First-principles data

the reaction WOF4* → WOF3* + F* on Si-terminated tetragonal WSi2(112) precovered with 12.1 O per nm², 1.24 nm² cell by optB88-vdW//rev-vdW-DF2 (remark: this method puts whole depositions too far uphill; the surface itself rearranges; an adsorbed state may be short-lived; it may split as it lands; the layer rearranges into a higher form than its reference, and a lower one may exist; may include a further rebuilding of the surface) => ΔE of reaction with adsorbates at infinite separation -0.62 eV
silver (Ag) (Fm3̄m, #225), Be diffusion by exchange with a vacancy, replacing silver, with a silver-site vacancy as its partner by optB86b-vdW on r²SCAN geometries (remark: not checked against measurements) => barrier to long-range 3D migration 0.30 eV, E_saddle,max (solute hops) − E_min (solute–vacancy pair) 0.29 eV, E_b(solute–vacancy), with E_b > 0 for attraction 0.01 eV
amorphous oxide with a metal composition of In:Ga:Zn = 5:1:6, Zn atom (neighbours O at 1.95, 1.97 and 2.04 Å; H at 1.61 Å; nearest metal Zn at 2.80 Å; 1.61 Å from the defect) at an O vacancy holding two H (charge 0; as two H on metals; the missing O was bonded to 1 In and 2 Zn; nearest metals Zn at 1.9 Å, In at 2.1 Å, Zn at 2.1 Å, Zn at 2.8 Å and Zn at 3.0 Å) by DFT (r2SCAN) (remark: not checked against measurements; a learned potential made the glass; includes a lasting rearrangement of the glass; with the core hole its sign may differ) => initial-state Zn 1s binding energy relative to the average for zinc in the defect-free film 0.48 eV, initial-state Zn 1s core-level binding energy shift relative to the same atom in the defect-free structure 0.71 eV
rhodium aluminide (RhAl) (Pm3̄m, #221), In diffusion by exchange with a vacancy, Al sublattice, paired with V_Al, rich limits at the elemental references or the onset of spontaneous vacancy formation, other compounds not considered by RPBE on r²SCAN geometries (remark: the same calculation in r2SCAN missed its lab check; diffusion in real samples may be far faster) => diffusion activation energy at the equilibrium vacancy concentration under Rh-rich conditions 1.77 eV, diffusion activation energy at the equilibrium vacancy concentration under Al-rich conditions 3.35 eV